DFT results

formula, symmetry, method, remark, net magnetic moment μ [μB/atom]
ScGaO3, I-4m2, r²SCAN, -, 0.0
cubic Cs2CaCdF6, Fm-3m, r²SCAN, -, 0.0
orthorhombic Cr4C3N, Fmm2, r²SCAN, -, 0.0
Tb2Al, Pnma, r²SCAN, 4f moments left out, 0.0
trigonal Sr2LaZnTe2, P-3m1, r²SCAN, -, 0.0
rhombohedral FeTiN2, R-3m, r²SCAN, -, 0.0
orthorhombic Ca2CuN, Cmcm, r²SCAN, -, 0.0
hexagonal TmGaSi, P-6m2, r²SCAN, 4f moments left out, 0.0
tetragonal KAcS2, I4_1/amd, r2SCAN+rVV10, -, 0.0
Li2Rh2H3, Cmmm, r²SCAN, -, 0.0
orthorhombic BiScS3, Pnma, r²SCAN, -, 0.0
Pb6Lu2O9, Cccm, r²SCAN, -, 0.0